Calculated properties

1. SiO2(101) (α-cristobalite, single SiOH: 4.9 nm⁻²), C atom (in C12H31MoN4; bonded to N and 3 C; C-N 1.48 Å, C-C 1.52 to 1.53 Å) of the adsorbed product of the step O-H* + Mo(NtBu)2(NMe2)2 → O-Mo(NtBu)(NHtBu)(NMe2)2*, adsorbate coverage of 0.61 per nm²: HSE06 ΔSCF on r2SCAN+rVV10 geometries (remark: not checked against measurements; the product may have lower forms) core-level C 1s binding-energy shift (relative to C bonded to N and 3 C in gaseous Mo(NtBu)2(NMe2)2) 0.10 eV
2. hydroxylated monoclinic HfO2 (-111) facet with 2.3 terminal OH and 2.3 μ-OH groups per nm², C atom (bonded to 3 H and C; one of 2 alike) of intact adsorbed Hf(MeCp)2Me(OMe), adsorbate coverage of 0.76 per nm²: HSE06 ΔSCF on r2SCAN+rVV10 geometries (remark: not checked against measurements) core-level C 1s binding-energy shift (relative to C bonded to 3 H and C in gaseous Hf(MeCp)2Me(OMe)) -0.63 eV